r2SCAN run on In12Pt7Ba2 in P-6 finished: average volume per atom = 22.2 Å³ per atom
r2SCAN run on Ta2Nb3W2 in C2/m finished: shortest W–W bond length = 2.75 Å, dNN(Nb–W) = 2.79 Å, dNN(Ta–W) = 2.79 Å
r2SCAN run on Ga4Pt3MgCa2 in P-4m2 (remark: metallic, and in good metals electrons carry most of the heat) finished: ratio of bulk modulus to shear modulus = 4.31, speed of sound (longitudinal) = 3.85 km/s, vt = 1.62 km/s, mean sound speed = 1.83 km/s, Debye temperature = 203 K, glass limit of κ_lat = 0.55 W/(m·K)
r2SCAN run on ScFeIr in Imma finished: Sc local moment = -0.29 Bohr magnetons, Fe local moment = 2.80 Bohr magnetons, Ir local moment = 0.34 Bohr magnetons
r2SCAN run on FeB4 in P63/mmc finished: Fe 3d projected DOS at the Fermi level (states/eV per Fe atom) = 0.96, B 2p projected DOS at the Fermi level (states/eV per B atom) = 0.087
r2SCAN run on PdNi4Co3 in C2/m finished: average volume per atom = 11.2 Å³ per atom
HSE06 run on ScYSe2 in R-3m finished: calculated band gap = 0.00 eV
r2SCAN run on ThBeSn in P63/mmc finished: interband ε2 at 0.5 eV = 42, interband ε2 at 0.75 eV = 38, interband ε2 at 1 eV = 29, interband ε2 at 1.25 eV = 26, interband ε2 at 1.5 eV = 29, interband ε2 at 2 eV = 15